Simulation summary

We ran HSEsol on double perovskite Cs2AgInF6 (Fm-3m) and found that its magnetic moment is 0.00 μB per atom.
When Mg2Ga2PN5 (Pc) is calculated with r²SCAN+rVV10, the magnetic moment is 0.00 μB per atom.